First-principles data

θ-Al2O3 [C2/m], Mg on Al's site, charge +1, spin 1, on the Al site with 6 O at a mean 1.93 Å, about Cs symmetry, nucleus: O with 3 Al at 1.77 to 1.90 Å, 3.06 Å from the atom with the most spin; DD-PBE0 on HSE06 geometries; isotropic hyperfine parameter a for ¹⁷O -2.35 MHz; electron–nuclear dipolar coupling constant T for ¹⁷O (A∥ = A_iso + 2T) -2.01 MHz; ¹⁷O quadrupolar coupling constant CQ 2.45 MHz; integrated spin magnetization in the atom's Voronoi volume 0.025 electrons
monoclinic hafnium oxide [P21/c], Mg_Hf-W_Hf complex, charge -1, spin 1/2, about C1 symmetry, nucleus: O with 1 W at 1.96 Å, 1 Hf at 2.03 Å and 1 Mg at 2.04 Å, 1.96 Å from the atom with the most spin; PBEsol on HSE06 geometries; isotropic hyperfine parameter a for ¹⁷O 0.15 MHz; electron–nuclear dipolar coupling constant T for ¹⁷O (A∥ = A_iso + 2T) -5.23 MHz; ¹⁷O quadrupolar coupling constant CQ -2.60 MHz; integrated spin magnetization in the atom's Voronoi volume 0.042 electrons